With HSE, we obtain for a Ti(Hf)-Al(Hf) pair in monoclinic HfO₂ (charge 0, spin 1/2, about C1 symmetry, nucleus: Hf with 7 O at 2.02 to 2.26 Å, 2.26 Å from the atom with the most spin) (remark: a lower, rearranged state exists) a spin-up minus spin-down electron count in the atom's Voronoi cell of -0.009 electrons, a N_p↑ − N_p↓ in the atom's PAW sphere of -0.001 electrons and a d-projected spin magnetization within the atom's PAW sphere of -0.009 electrons.

Calculations on F on O's site next to Zn on Al's site in α-Al2O3 (R-3c) (charge +1, spin 1/2, about C1 symmetry, nucleus: F with 2 Al at 1.89 to 1.96 Å, part of the defect, 2.72 Å from the atom with the most spin) with HSE yield a spin-up minus spin-down electron count in the atom's Voronoi cell of -0.002 electrons and a N_p↑ − N_p↓ in the atom's PAW sphere of -0.001 electrons.

Calculations on a N(C)-Be(C) pair in cubic diamond (C) (charge 0, spin 1/2, about Cs symmetry, nucleus: C with 3 C at 1.49 to 1.51 Å and 1 Be at 1.77 Å, with the most spin) with r2SCAN on HSE06 geometries yield a spin-up minus spin-down electron count in the atom's Voronoi cell of 0.310 electrons.

With r2SCAN on HSE06 geometries, we obtain for the point defect Mo(Ti) in rutile (TiO₂) (charge -1, spin 3/2, about D2h symmetry, nucleus: Ti with 6 O at 1.90 to 2.01 Å, 2.95 Å from the atom with the most spin, mean of 2 alike) a spin-up minus spin-down electron count in the atom's Voronoi cell of 0.064 electrons.

With r2SCAN on HSE06 geometries, we obtain for a Ti(Si)-Sc(Si) pair in 4H-SiC (4H polytype, charge 0, spin 1/2, on the quasi-cubic site of Si and the quasi-cubic site of Si, about C1 symmetry, nucleus: Si with 4 C at 1.87 to 1.88 Å, 1.87 Å from the atom with the most spin) a spin-up minus spin-down electron count in the atom's Voronoi cell of -0.001 electrons.

With PBEsol on HSE06 geometries, we obtain for a V(O)-Ti(Hf) pair in hafnon (HfSiO₄) (charge -1, spin 1/2, about Cs symmetry, nucleus: Hf with 7 O at 2.09 to 2.27 Å, 3.63 Å from the atom with the most spin) a spin-up minus spin-down electron count in the atom's Voronoi cell of -0.002 electrons.

With PBEsol on HSE06 geometries, we obtain for a Crᵢ-Au(Si) pair in Si-I (charge -1, spin 2, about Cs symmetry, nucleus: Si with 3 Si at 2.34 to 2.36 Å, 1 Au at 2.48 Å and 1 Cr at 2.68 Å, 2.68 Å from the atom with the most spin, mean of 2 alike) (remark: not a gapped ground state in this method; sensitive to the k-mesh) a spin-up minus spin-down electron count in the atom's Voronoi cell of -0.018 electrons.

With HSE, we obtain for the point defect Si(Y) in bixbyite Y₂O₃ (charge 0, spin 1/2, on the Y site with 6 O at a mean 2.28 Å, about C1 symmetry, nucleus: Si with 4 O at 1.66 to 1.69 Å, part of the defect, 3.77 Å from the atom with the most spin) (remark: this charge is never the stable one) a spin-up minus spin-down electron count in the atom's Voronoi cell of 0.005 electrons, a site-projected net spin of s character (PAW sphere) of 0.002 electrons and a N_p↑ − N_p↓ in the atom's PAW sphere of 0.002 electrons.

Calculations on a Hᵢ-Cl(O) pair in m-ZrO₂ (charge +1, spin 1/2, on the O site with 3 Zr at a mean 2.09 Å, about C1 symmetry, nucleus: Zr with 7 O at 2.05 to 2.29 Å, 3.17 Å from the atom with the most spin) with DD-PBE0 on HSE06 geometries (remark: this charge is never the stable one) yield a spin-up minus spin-down electron count in the atom's Voronoi cell of 0.130 electrons.

With DD-PBE0 on HSE06 geometries, we obtain for W on Hf's site next to a vacancy of O in HfZrO4 (Pc) (polar orthorhombic phase, Hf and Zr in alternate (001) planes, charge 0, spin 1, on the O site with 2 Hf and 2 Zr at a mean 2.19 Å, about C1 symmetry, nucleus: Hf with 6 O at 2.01 to 2.22 Å, 3.52 Å from the atom with the most spin) a spin-up minus spin-down electron count in the atom's Voronoi cell of -0.018 electrons.

With DD-PBE0 on HSE06 geometries, we obtain for a Fᵢ-V(Ge) pair in diamond-cubic Ge (Fd3̄m) (at the measured lattice, charge -1, spin 1, about Cs symmetry, nucleus: Ge with 4 Ge at 2.45 to 2.50 Å, 2.5 Å from the atom with the most spin, mean of 2 alike) (remark: the ground state is unsure; probably depends on the cell's size) a spin-up minus spin-down electron count in the atom's Voronoi cell of 0.040 electrons.

With HSE, we obtain for a V(Al)-Hf(Al) pair in w-AlN (charge -1, spin 1/2, about C1 symmetry, nucleus: Al with 4 N at 1.87 to 1.90 Å, 1.87 Å from the atom with the most spin) a spin-up minus spin-down electron count in the atom's Voronoi cell of 0.000 electrons, a site-projected net spin of s character (PAW sphere) of -0.003 electrons, a N_p↑ − N_p↓ in the atom's PAW sphere of -0.005 electrons and a d-projected spin magnetization within the atom's PAW sphere of 0.004 electrons.